Compound & Symmetry & Case & Method & Cell parameter a [Å] & b lattice parameter [Å] & Unit-cell parameter c [Å] & ρ_calc [g/cm^3] & Mean NN distance [Å] & Distance from copper to the closest atom in its first coordination shell [Å] \\
\hline
Cu5IrWTi3 & Amm2, orthorhombic & at 6 GPa & r2SCAN & 4.349 & 4.332 & 14.13 & 10.45 & 2.549 & 2.475 \\